Calculated properties

| formula | space group | functional | bulk modulus B [GPa] |
|---|---|---|---|
| SrNiPb$_3$ | I4mm | PET-OMat-S (machine-learned potential) | 45 |
| Mo2WCo5Ni4 | Pmm2 | SevenNet-l3i5 (machine-learned potential) | 274 |
| Ba2BiAsO6 | Fm-3m | r²SCAN | 143 |
| FrRb$_2$Ag$_3$Sb$_2$ | R$\bar{3}$m | PET-MAD-S 1.6 (machine-learned potential) | 19 |
| Pd2AlPb3 | Fmm2 | GGA-PBEsol | 82 |
| TiCoCu | I4mm | MACE-MPA-0 (machine-learned potential) | 172 |
| Mg$_2$CdCu$_4$O$_7$ | R3m | MACE-MPA-0 (machine-learned potential) | 116 |
| TiTaFeIr | F$\bar{4}$3m | r²SCAN | 222 |
| Zr$_2$Nb$_3$Cr | R$\bar{3}$m | PET-OMat-S (machine-learned potential) | 143 |
| MgCd$_2$Sc$_6$Ga$_3$ | C2/m | GGA-PBEsol | 77 |
| TiSn2O6 | P-31m | r²SCAN | 213 |
| Sm$_2$Cu$_2$In | Cmmm | MACE-MPA-0 (machine-learned potential) | 59 |